Calculated properties

Compound, System, Method, Remark, Result
a Ge dangling bond (backed by two O and one Ge) near the interface of GeO2 on Ge(001) (model 2), "1.1 Å into the amorphous GeO2 from interface 1, total charge 0, reaction: Ge• + HF → Ge-F + H", HISS, "one path at one site in one model; a route with other bond changes is lower; an end point may not be fully relaxed; more than one step, with one saddle converged; not checked against measurements", energy of the transition state relative to the neutral dangling bond alone and HF in the gas 1.85 eV
Si dangling bond bonded to three C atoms near the interface between nitrided SiO₂ and the polar faces of 4H-SiC, "0.7 Å into the 4H-SiC from interface 1, the Si face, (0001), of 4H-SiC against nitrided SiO2, total charge 0, reaction: Si• + HF → Si-F + H", RPBE, one path at one site in one model; not checked against measurements, energy of the transition state relative to the neutral dangling bond alone and HF in the gas 1.36 eV; reaction energy from separated reactants to separated products -0.15 eV
a Si dangling bond (backed by two Si and one O) near the interface of Al2O3 on Si(001), "0.6 Å into the Si from interface 1, the upper (001) face of Si against Al2O3, total charge 0, reaction: Si• + HF → Si-F + H", LC-ωPBE, "one path at one site in one model; a route with other bond changes is lower; the released atom ends up bonded, not free; not checked against measurements", energy of the transition state relative to the neutral dangling bond alone and HF in the gas 1.39 eV
Si(001)/Si₄O₅N₂ interface, "Si dangling bond (backed by three Si, a centre of the Pb family) near the interface, 0.9 Å into the Si from interface 1, total charge 0, reaction: Si• + HF → Si-F + H", HISS, "one path at one site in one model; a route with other bond changes is lower; the released atom ends up bonded, not free; an end point may not be fully relaxed; more than one step, with one saddle converged; not checked against measurements", energy of the transition state relative to the neutral dangling bond alone and HF in the gas 1.61 eV
•Ga≡N3 defect near the interface of SiO₂ on polar-face GaN, "0.7 Å into the GaN from interface 1, the Ga face, (0001), of GaN against SiO2, total charge 0, reaction: among the atoms of Ga• + HF, a step that breaks Ga-O, Ga-F, Ga-O and O-H and forms Ga-F and H-H", LC-ωPBE, "one path at one site in one model; a more direct path may be much lower; an end point may not be fully relaxed; may include a change elsewhere in the stack; more than one step, with one saddle converged; not checked against measurements", energy of the transition state relative to the neutral dangling bond alone and HF in the gas 0.16 eV
Si₀.₇₅Ge₀.₂₅(001)/SiO₂ interface with Si₀.₇₅Ge₀.₂₅ pseudomorphically strained to Si, "Si dangling bond (backed by two Si and one Ge, a model of the Pb1 centre) near the interface, 1.0 Å into the Si0.75Ge0.25 from interface 1, total charge 0, reaction: Si• + HF → Si-F + H", r²SCAN+rVV10, "one path at one site in one model; a route with other bond changes is lower; an end point may not be fully relaxed; more than one step, with one saddle converged; not checked against measurements", energy of the transition state relative to the neutral dangling bond alone and HF in the gas 1.37 eV
near-interface Si dangling bond with three Si neighbours in HfO₂/SiO₂/Si(001), "0.6 Å into the Si from interface 4, the lower (001) face of Si against SiO2, total charge 0, reaction: Si• + HF → Si-F + H", LC-ωPBE, "one path at one site in one model; the released atom ends up bonded, not free; not checked against measurements", energy of the transition state relative to the neutral dangling bond alone and HF in the gas 1.56 eV; energy of the final state relative to the neutral dangling bond alone and HF in the gas 0.04 eV; reaction energy from separated reactants to separated products 0.44 eV
"O₂Si≡Si• centre near the SiO₂/Si(001) interface, model 2", "0.9 Å into the amorphous SiO2 from interface 1, total charge 0, reaction: Si• + HF → Si-F + H", r²SCAN, "one path at one site in one model; a route with other bond changes is lower; the released atom ends up bonded, not free; an end point may not be fully relaxed; more than one step, with one saddle converged; not checked against measurements", energy of the transition state relative to the neutral dangling bond alone and HF in the gas 0.61 eV